DFT results

We ran r2SCAN on HSE06 geometries on a vacancy on the O sublattice (V_O) in monoclinic HfO2 (space group P21/c, monoclinic) (charge -2, spin 1, on the O site with 4 Hf at a mean 2.20 Å, about C1 symmetry, nucleus: O with 4 Hf at 2.11 to 2.25 Å, 4.53 Å from the atom with the most spin) (remark: the ground state is unsure) and found that its ¹⁷O CQ is 0.46 MHz and its net unpaired spin inside the atomic Voronoi polyhedron is 0.043 electrons.